Computed values

compound & space group & case & theory & remark & result \\
\hline
Sc$_2$InN$_3$ & P2/m & point defect Hg$_{In}$, substituted fraction x = 1/4 & r²SCAN & - & cell length a 5.592 Å; unit cell dimension b 3.234 Å; c 7.909 Å; average bond length at the dopant site (6 nearest neighbors) 2.381 Å; per-atom volume change ΔV/V$_0$ 0.921 % \\
YZn$_3$ & Pnma & - & HSE06 & - & computed E$_{gap}$ 0.00 eV \\
In$_2$BiSbTe$_4$ & P2/m & point defect Se$_{Te}$ (next to 2 Bi, 3 In and 1 Sb), substituted fraction x = 1/16 & HSE06 & - & computed HOMO-LUMO gap 0.000 eV \\
Mg$_2$Ag$_2$In(100) surface & P4/mbm & 7.5 Å thick film & PET-OMat-S (machine-learned potential) & - & surface energy σ 0.74 J/m^2 \\
Mg$_2$Cd$_5$HgTe$_8$ & Cm & neutral point defect Hg$_{Te}$ (site 1 of 6), simulation box of 32 atoms & HSE06 & doubtful: the k-points may have missed a band edge, or a crossing of bands & computed largest energy gap near the Fermi level 0.320 eV; computed HOMO-LUMO gap 0.320 eV \\
PdAg2 & Pnma & - & PBEsol & - & atomic volume 16.1 Å³ per atom \\
TaNbRu$_2$ & P4/mmm & - & optPBE-vdW & - & atomic volume 16.1 Å³ per atom \\
Sc$_3$AsTe(010) surface & P2$_1$/m & 7.9 Å thick film & HSE06 & - & DOS near E$_F$ (about ±0.2 eV) 0.445 states/eV per atom \\
MoSi2-type Ti$_2$Pd & I4/mmm & point defect Rh$_{Ti}$, substituted fraction x = 1/18 & SevenNet-0 (machine-learned potential) & - & substitutional energy -0.86 eV \\
Ti$_4$Ru$_8$Sn$_3$Ge & Pm$\bar{3}$m & - & r²SCAN & - & formation energy from the elements -0.67 eV per atom \\
Rb$_2$IrO$_2$F$_4$ & C2/m & point defect Se$_{O}$, substituted fraction x = 1/8 & HSE06 & - & computed HOMO-LUMO gap 1.372 eV; total magnetic moment per cell 4 μ_B; largest atomic spin magnetic moment 0.684 μ_B \\
Nb$_3$Co$_4$Ge$_4$ & Immm & - & HSE06 & - & atomic volume 13.6 Å³ per atom \\